{"formula": "the gas-phase reaction Co(mmp)2 → Co(mmp) + mmp", "case": "mmp: 1-methoxy-2-methyl-2-propoxo", "xc": "a collision-limit estimate on r2SCAN-D4//PBE0-D3(BJ)", "remark": "not checked against measurements; a ground state's spin is unsure", "log10 of an upper bound on the high-pressure rate constant in s⁻¹ at 200 °C": -26.2, "log10 of an upper bound on the high-pressure rate constant in s⁻¹ at 300 °C": -17.9, "log10 of an upper bound on the high-pressure rate constant in s⁻¹ at 400 °C": -12.1}
{"formula": "polar o-phase (Pca21) HfO2 (001) film with 6 layers of metal ions and vacuum on both sides", "case": "2 HCl added per 26 Å² cell on each of the two surfaces, polar c axis, (+) and (−) faces those of the as-cut slab", "xc": "r2SCAN+rVV10", "remark": "not checked against measurements; the film left that phase as it relaxed, and what it became depends on the search", "slab energy in excess of the bulk crystal and free HCl at 0 K, divided by the total area of both surfaces [J/m2]": -0.071, "relative energy (references: bulk monoclinic P21/c and free HCl, 0 K) [meV per cation]": 25.5}
{"formula": "Ta(110) (clean surface)", "case": "ordered monolayer of the phosphonic acid C4H11O3P (R-PO(OH)2 → RPO3H* + ½ H2, R = butyl), molecules packed at 4.35 per nm², 1 to a cell", "xc": "BEEF-vdW on rev-vdW-DF2 geometries", "remark": "this kind of calculation missed its lab check; such changes were mostly too negative", "work function change upon coating [eV]": -2.43}
{"formula": "gas-phase dissociation Ga(CH2Ph)Cl2 → GaCl2 + CH2Ph", "xc": "B2GP-PLYP-D3(BJ)//ωB97X-D3(BJ)", "remark": "not checked against measurements; spin-contaminated", "bond dissociation energy at 0 K [eV]": 2.84}
{"formula": "cleavage of the Si–H bond in the Si(GeH3)3–H cluster model of SiGe by HF2⁻ in aqueous solution", "case": "3 extra explicit H2O, [etchant] = 1 M, associative pathway", "xc": "r2SCAN-D4/SMD//B3LYP-D4", "remark": "this method missed its lab check", "Gibbs free energy of association of the separated reactants into the reactant complex at 25 °C [kJ mol⁻¹]": 28.2, "first transition-state Gibbs energy referenced to infinitely separated reactants (silicon–fluorine bond formation and 2 hydrogen transfers, 25 °C) [kJ mol⁻¹]": 65.2, "G(adduct intermediate) − G(separated reactants) at 25 °C [kJ mol⁻¹]": 57.0, "free energy of the Si–H cleavage/H-transfer transition state TS2 at 25 °C relative to the reactants at infinite separation [kJ mol⁻¹]": 80.1, "product-complex free energy at 25 °C, referenced to the free reactants [kJ mol⁻¹]": -29.1}
{"formula": "Zn in hcp Ru at the symmetric tilt grain boundary with boundary plane (10-11) and rotation axis [1-210]", "case": "substitutional at the most compressed Ru site, one solute per 0.66 nm²", "xc": "DFT (r2SCAN)", "remark": "this method missed its lab check", "E_seg relative to a substitutional site in bulk Ru (negative if bound) [eV]": -0.54}
{"formula": "α-gallium mononitride", "case": "complex formed by a silicon-on-gallium substitution and a nitrogen self-interstitial, Cs geometry, charge q = 0", "xc": "DFT (r2SCAN)", "bond length r(N–N) in the defect center [Å]": 1.446, "length of the shortest Si–N bond at the defect center [Å]": 1.661, "total spin magnetic moment [Bohr magnetons]": 0}
{"formula": "Al3Zr4", "sg": "P6/mmm", "case": "aluminum self-interstitial", "xc": "DFT (r2SCAN)", "remark": "not checked against measurements; a lower path may exist", "migration volume along c [Å^3]": 1.5, "effective attempt frequency from the Vineyard formula, c direction [THz]": 26, "unstable-mode frequency (magnitude) at the saddle point for diffusion along [001] [THz]": 2.9}